Calculated properties

When tetragonal U2Ir2In in P4/mbm, tetragonal is calculated with r²SCAN, the main component Vzz of the EFG tensor at In is 7.87 ×10²¹ V/m², the quadrupole asymmetry parameter for indium is 0.00, the In quadrupolar coupling magnitude is 147 MHz and the position of the highest-frequency peak in the indium NQR spectrum is 24.5 MHz.
We ran r2SCAN+rVV10 on orthorhombic Sr3Cu in Cmcm, orthorhombic and found that its main component Vzz of the EFG tensor at Cu is -2.76 ×10²¹ V/m², its quadrupole asymmetry parameter for copper is 0.79, its Cu quadrupolar coupling magnitude is 14.7 MHz and its position of the highest-frequency peak in the copper NQR spectrum is 8.07 MHz.